First-principles data

With r²SCAN on r²SCAN+rVV10 geometries, we obtain for a C atom (in C2F3O2; bonded to 2 O and C) of reacted CF3COOH (split into C2F3O2 (on Si) and H (on O)) on dried amorphous SiO2 substrate with exposed, strained silicon sites and 1.4 × 10¹⁴ free OH groups per cm² (surface concentration Γ = 0.69 nm⁻²) (remark: one small patch, and a learned potential made the glass; the surface is metastable, as it has a lower form; other products may be lower) a C Bader charge (ground state) of 1.71 e.